First-principles data

Formula; Case; Theory; Remark; Result
reaction AlH(N(CH3)2)2* → AlH(N(CH3)2)* + N(CH3)2* on Al-terminated D023-ZrAl3(110); -; optB88-vdW//rev-vdW-DF2; the same calculation in rev-vdW-DF2 missed its lab check; "activation energy (Ea) relative to the adsorbed reactant state 0.89 eV; ETS − E(gas-phase reactant) -2.13 eV"
the reaction CH2OH* → CHOH* + H* on Mo/Si-terminated tetragonal MoSi2(110); -; RPBE//rev-vdW-DF2; -; activation energy (Ea) relative to the adsorbed reactant state 0.73 eV
SiHCl3* → SiCl3* + H* on the Si-terminated CoSi2(111) surface with 3.6 CO/nm² preadsorbed; A = 1.12 nm²; RPBE//rev-vdW-DF2; the reactant is unbound in this method, so this means little; activation energy (Ea) relative to the adsorbed reactant state 0.95 eV
the reaction Si2H6* → 2 SiH3* on Si-terminated C54-TiSi2(111) precovered with 15.4 F per nm²; 1.36 nm² cell; optB88-vdW//rev-vdW-DF2; "the same calculation in rev-vdW-DF2 missed its lab check on clean surfaces' barriers; the surface itself rearranges; the layer rearranges into a lower form than its reference; it may split as it lands; the layer has a lower arrangement that the search missed; counts from the reactant's rearranged layer; the top may be too high, as its layer is in a higher form than the reactant's; may include a further rebuilding of the surface; only an estimate, as no saddle converged"; activation energy (Ea) relative to the adsorbed reactant state 3.04 eV